Simulation summary

Crystal, Space group, System, Theory, Remark, Total spin magnetic moment of the cell [Bohr magnetons], Highest spin moment of any atom [Bohr magnetons]
rutile TiO2, P42/mnm, "neutral Ti vacancy, 24-atom cell", PBEsol, "doubtful: the moment doesn't fit the electron count, so bands are partly filled on this k-mesh", 3.657, 0.312
monoclinic MgCd2Se3, "P21, No. 4", "Cu dopant on a Mg site, 1/4 substitution", HSE06, doubtful, 0.500, 0.107
WMoO6, P4mm, "neutral O vacancy (next to 1 W), 32-atom cell", PBE, doubtful, 0.424, 0.028
monoclinic Gd4TiO4Se4, "C2/m, No. 12", "Cl dopant on a Se site (6-fold site), dopant: Cl, 12.5%", PBEsol, doubtful, 55.67, 6.764